Simulation summary

* MgO (magnesium oxide) (P63/mmc): GW (G0W0@PBE) calculated band gap 4.57 eV [lab value: MgO (Fm-3m): band gap = 7.8 eV (direct)]
* MoSe3TeW (P1), -1% uniaxial strain along [001]: HSE06@PBE calculated band gap 1.30 eV
* GePbSi14 (P-42m), +2% biaxial strain in the (100) plane, other dimensions held: DFT-PBE calculated band gap 0.19 eV
* AlGa2InO6 (Cm): HSE06@PBE calculated band gap 3.27 eV